First-principles data

Q: What does rev-vdW-DF2 give for N2H4 adsorbed on Ru(0001) precovered with 5.9 O per nm² (1.02 nm² cell)?
A: The closest N(ads)–Ru(surf) contact is 2.20 Å, the N–H bond length in the adsorbate is 1.03 Å and the internal N-N bond length of the adsorbate is 1.45 Å.

Q: What does vdW-DF2 give for pyridine adsorbed on bare RuO2(110) (associative (non-dissociative) adsorption at 0.85 nm⁻²)?
A: The shortest bond length between an N atom of the adsorbate and an Ru atom of the surface is 2.21 Å.

Q: What does rev-vdW-DF2 give for HNEt2 adsorbed on bare RuAl(110) (associative (non-dissociative) adsorption at 1.00 nm⁻²)?
A: The shortest bond length between an N atom of the adsorbate and an Ru atom of the surface is 2.34 Å.